DFT results

Crystal & Case & Method & Remark & Result \\
\hline
bare W(110) surface & tetrakis(dimethylamido)hafnium adsorbed on a full inhibitor layer of 3-hexyne (bound by hexyne → C6H9* + ½ H2; 3.4 per nm²), less one molecule per cell,, in-plane cell area 1.48 nm² & transition-state theory on rev-vdW-DF2//r2SCAN+rVV10 & not checked against measurements; with estimated vibrations & lg(k_des/s⁻¹), molecular desorption, T = 150 °C 11.8 \\
model SiOCH: methylated a-SiO2, 2.8 Si-CH3 nm⁻², 1.4 OH nm⁻² & H2 adsorbed on a full inhibitor layer of (dimethylamino)trimethylsilane (bound by SiMe3(NMe2) + H* → SiC3H9* + C2H7N; 0.7 per nm²), in-plane cell area 1.45 nm² & transition-state theory on ωB97M-V//r2SCAN+rVV10 & r2SCAN+rVV10 missed its lab check on layers' densities and losses; one patch of a glass that a learned potential made; the slab may have a lower form & lg(k_des/s⁻¹), molecular desorption, T = 150 °C 11.9; lg(k_des/s⁻¹), molecular desorption, T = 250 °C 11.8; lg(k_des/s⁻¹), molecular desorption, T = 350 °C 11.7; lg(k_des/s⁻¹), molecular desorption, T = 450 °C 11.6 \\